Computed values

When the (001) orthorhombic BaAg2HfSe4 surface (space group I222) (12.7 Å thick layer) is calculated with HSE03, the electron affinity χ is 3.5 eV.
We ran HSE06 hybrid DFT on the (110) cubic MoCo2Al surface (space group Fm-3m) (8.2 Å thick layer) and found that its density of states within about 0.2 eV of the Fermi energy is 0.450 states/eV per atom, its spin polarization ratio near the Fermi energy is 7.33 % and its maximum local spin moment is 1.728 μB.
When the (101) tetragonal SrCa4Mg surface (space group P4/mmm) (11.6 Å thick layer) is calculated with PET-MAD-S 1.6 (machine-learned potential), the surface energy γ is 0.6 J/m^2.
We ran SCAN+rVV10 on the (10-10) hexagonal Hf2Zr7 surface (space group P-62m) (22.4 Å thick layer) and found that its calculated band gap is 0.0 eV.
We ran HSE06 hybrid DFT on tetragonal MoCoNi2Si5 (space group I-4m2) and found that its calculated band gap is 0.0 eV.
When the (11-20) trigonal Be2HgZnTe4 surface (space group P3m1) (6.3 Å thick layer) is calculated with HSE06 hybrid DFT, the calculated Eg^dir is 2.465 eV.
When the (110) tetragonal cerium dicarbide surface (7.9 Å thick layer) is calculated with r²SCAN+D4, the calculated band gap is 0.0 eV. Measurements on bulk CeC2 (CaC2 type, I4/mmm) find a band gap of 0 eV (metallic, no gap).
When the neutral v_{C} defect in hexagonal HfZrCGe (space group P-6m2) (32-atom supercell) is calculated with HSE03, the density of states within about 0.4 eV of the Fermi energy is 0.380 states/eV per atom.
We ran LDA+U+SOC on cubic TmIn3 (space group Pm-3m) and found that its magnetization M is 0.2 Bohr magnetons per atom.
We ran DFT (PBEsol) on BaLuCuS3 (space group Cmcm) and found that its lattice parameter a is 3.919 Å, its b lattice parameter is 13.33 Å, its c-axis lattice parameter is 9.941 Å, its mass density is 6.036 g/cm³, its mean nearest-neighbour (NN) spacing is 2.502 Å and its average bond length from Cu to its 4 closest atoms is 2.332 Å.
We ran SG4 on Sb substituting for Sn (site 1 of 3) in Sn3PtS4Se4 (space group P3m1) (1 in 9) and found that its calculated E_LUMO − E_HOMO is 0.000 eV.
When monoclinic CoAu5In2 (space group Pm) is calculated with DFT (PBEsol), the density of states within about 0.4 eV of the Fermi energy is 0.612 states/eV per atom, the spin polarization ratio near the Fermi energy is -44.28 % and the maximum local spin moment is 1.355 μB.
We ran r²SCAN+D3(BJ) on the neutral v_{Te} defect (site 1 of 2) in rhombohedral In3GaTe2Se2 (space group R3m) (vs. pure elements, 32 atoms/cell) and found that its ΔEf is 2.0 eV.
We ran HISS on the (110) surface of Ti4CrN5 (space group I4/mmm) (8.4 Å film) (remark: not the ground state) and found that its density of states within about 0.2 eV of the Fermi energy is 0.178 states/eV per atom, its spin polarization ratio near the Fermi energy is -48.32 % and its maximum local spin moment is 3.244 μB.
We ran HSE12s on the (100) orthorhombic Al2BP3 surface (space group Imm2) (5.4 Å thick layer) and found that its calculated Eg^dir is 0.977 eV.
When Cd substituting for Au (14-fold site) in Au8Cu4Bi (space group C2/m) (1 in 16) is calculated with DFT-LDA (remark: doubtful: it includes the strain energy of another functional's geometry), the substitution energy E_sub is -0.4 eV.
We ran r2SCAN meta-GGA on a neutral Pd interstitial in KGdPdO3 (space group C2/m) (36-atom cell, from the pure elements) (remark: doubtful: it includes the strain energy of another functional's geometry) and found that its ΔEf is 2.9 eV.
When the neutral Al_{Fe} defect in cubic TaRuFeAl (space group F-43m) (32-atom supercell) is calculated with r2SCAN meta-GGA, the mean outward displacement of first-shell atoms from the defect site is 0.060 Å and the largest displacement of a host atom is 0.061 Å.
We ran DFT (PBEsol) on Nb4Mo (space group I4/m) and found that its density of states within about 0.2 eV of the Fermi energy is 1.118 states/eV per atom.
When the (110) tetragonal Sr2CaBN3 surface (space group P4/mmm) (7.8 Å thick layer) is calculated with DFT (PBEsol), the electron affinity χ is 1.7 eV.
When scheelite-type barium tungsten oxide (space group I4_1/a) is calculated with rSCAN (remark: doubtful: it includes the strain energy of another functional's geometry), the heat of formation is -2.9 eV per atom. When it is measured, the formation enthalpy is -402 kcal/mol (298 K).
We ran r2SCAN meta-GGA on the (100) tetragonal La2YSb2 surface (space group P4/mbm) (12.5 Å thick layer) and found that its workfunction is 3.2 eV.
When tetragonal Mn2Ga5 (space group P4/mbm) is calculated with r2SCAN meta-GGA, the heat of formation is -0.2 eV per atom.
We ran r2SCAN meta-GGA on the Li_{Ag} defect in orthorhombic SrPtAgGa2 (space group Cmme) (1 of 6 replaced) and found that its lattice parameter a is 6.314 Å, its b lattice parameter is 6.330 Å, its c-axis lattice parameter is 10.39 Å, its average nearest-neighbor distance at the 4-coordinate dopant site is 2.684 Å and its atomic volume change ΔΩ/Ω0 is 0.017 %.